At the RPBE level, grain boundary diffusion of Cd along the Σ5 (210)[001] symmetric tilt grain boundary in fcc Cu (remark: the same calculation in r2SCAN missed its lab check) shows an energy of the substitutional Cd above the most stable state of Cd there of 0.08 eV and an energy of the pair of substitutional Cd and a vacancy on Cu sites above the most stable state of Cd there of 0.00 eV.